First-principles data

| formula | symmetry | system | theory | remark | result |
|---|---|---|---|---|---|
| Au | Fm-3m | Pt on Au's site at the top of the slip by 1/6[11-2] on (111) | PBEsol on r2SCAN geometries | not checked against measurements | E_seg at the site nearest the fault plane, negative for binding 0.063 eV; ΔE_seg (most favorable site near the fault, negative = segregation favored) 0.007 eV |
| Ta | Im3̄m, no. 229 | Al replacing Ta at the coherent twin interface with (112) twin plane, laterally displaced from the ideal structure | r2SCAN | not checked against measurements; the reference site may not be converged | E_seg at the site nearest the fault plane, negative for binding -0.094 eV |
| Ge | Fd3̄m, no. 227 | interstitial silver at a coherent (111) twin boundary, defect charge of +1 | HSE06 on r2SCAN geometries (VASP) | not checked against measurements | E_seg at the most favorable fault site, negative for attraction to the fault -0.226 eV |
| Ru | P6₃/mmc, no. 194 | Ni replacing Ru at the coherent twin interface with (101̄1) twin plane | r2SCAN | not checked against measurements | ΔE_seg (smaller-volume site in the fault plane, negative = segregation favored) -0.416 eV |
| SiC | F4̄3m, no. 216 | lead on a silicon site at an antiphase domain boundary lying on (110), after in-plane rigid-body translation from the ideal configuration, in the 0 charge state | PBEsol on r2SCAN geometries | not checked against measurements; the reference site may not be converged | E_seg at the site nearest the fault plane, negative for binding -0.329 eV; ΔE_seg (most favorable site near the fault, negative = segregation favored) -0.312 eV |
| RuAl | Pm3̄m, no. 221 | Al_Ru at the unstable stacking fault (USF) of the [001](110) slip system | PBEsol on r2SCAN geometries | not checked against measurements; the straight path's top, though a path that relaxes sideways is lower | E_seg at the site nearest the fault plane, negative for binding 0.056 eV; ΔE_seg (most favorable site near the fault, negative = segregation favored) -0.017 eV |
| Si | Fd3̄m, no. 227 | Ag interstitial at the (111) ISF, defect charge of +1 | HSE06 on r2SCAN geometries (VASP) | not checked against measurements | E_seg at the most favorable fault site, negative for attraction to the fault -0.266 eV |
| Mg in place of one Si atom 0.6 Å below the Ni-terminated δ-Ni2Si(100) surface | - | axes b < a < c | BEEF-vdW on rescaled rev-vdW-DF2 geometries | the same calculation in rev-vdW-DF2 missed its lab check on pure metals | energy change on moving the impurity to this site from an equivalent site 3.5 Å below the surface -0.05 eV |
| Cu | Fm-3m | Be on Cu's site at the coherent twin boundary on (111) | r2SCAN | not checked against measurements | E_seg at the site nearest the fault plane, negative for binding -0.031 eV |
| InSb | F4̄3m, no. 216 | substitutional Cd on the In site at the (111) intrinsic stacking fault, defect charge of -1 | HSE06 on r2SCAN geometries (VASP) | not checked against measurements; uncertain by about 0.005 eV from the potential step across the fault | dopant segregation energy at the site closest to the fault plane, taken from the side of the polar fault with the lower dopant energy, negative values meaning segregation is favored 0.007 eV; dopant segregation energy at the most favorable site near the fault, taken from the side of the polar fault with the lower dopant energy, negative values meaning segregation is favored -0.006 eV |
| one arsenic atom incorporated on the nickel sublattice of NiSi at 1.7 Å below the Ni/Si-terminated (111) face | - | c > a > b cell setting | r2SCAN+rVV10 on rescaled rev-vdW-DF2 geometries | the same calculation in rev-vdW-DF2 missed its lab check on pure metals; metastable, as the impurity lies over 1 eV lower away from the site; reference state: metastable, as a structure with a displaced host atom lies over 1 eV lower | energy change on moving the impurity to this site from an equivalent site 4.0 Å below the surface -0.77 eV |
| Ir | Fm3̄m, no. 225 | substitutional Ge on the Ir site at the (111) intrinsic stacking fault | RPBE on r2SCAN geometries | not checked against measurements | E_seg at the site nearest the fault plane, negative for binding -0.244 eV |